Calculated properties

crystal & space group & case & method & vacuum work function [eV] & lab value \\
\hline
YTaB4 & Pbam & (041) surface & r²SCAN & 3.90 & - \\
zirconium tritelluride (ZrTe$_{3}$) & Cmcm, No. 63 & (0 4 1) surface plane & r2SCAN+D4 & 5.13 & - \\
ZrHfN$_{2}$(0 0 1) surface & I4$_{1}$/amd, No. 141 & - & r²SCAN & 2.08 & - \\
NiScC$_{2}$(1 1 1) surface & P4/nmm, No. 129 & spin polarisation off & r²SCAN & 3.76 & - \\
Al$_{5}$Zr$_{2}$Si(3 1 -2) surface & C2/m, No. 12 & - & r²SCAN & 4.09 & - \\
Ga$_{5}$Ta$_{10}$GeC$_{2}$(0 1 0) surface & Amm2, No. 38 & - & r²SCAN & 4.77 & - \\
OsCo$_{2}$Si$_{4}$(1 0 3) surface & I4$_{1}$/a, No. 88 & spin polarisation off & r²SCAN & 4.86 & - \\
Tc$_{4}$C(10-14) surface & R-3m, No. 166 & - & r²SCAN & 4.63 & - \\
Ti$_{5}$Sb$_{3}$(11-22) surface & P6$_{3}$/mcm, No. 193 & - & r²SCAN & 3.90 & - \\
TiV2Mo6 & P-31m & (11-22) surface & r²SCAN & 3.92 & - \\
Y2MnCo3(20-25) & R-3m, #166 & - & r²SCAN & 3.13 & - \\
ZrSi2 & Cmcm & (131) surface & r²SCAN & 4.26 & ZrSi2 (Cmcm): work function 3.8 eV (298 K) \\
Ru$_{2}$Fe$_{8}$TiSi$_{9}$(11-20) surface & R-3m, No. 166 & spin polarisation off & PBEsol & 4.93 & - \\
LiMo3O6 & P6322 & (0001) surface & r²SCAN & 2.25 & - \\
hafnium(I) chloride (HfCl) & P4/nmm, No. 129 & (0 0 1) surface plane & r2SCAN+D4 & 4.19 & - \\
AlCdGe$_{3}$Si$_{3}$AsS(11-20) surface & R3m, No. 160 & - & r²SCAN & 4.64 & - \\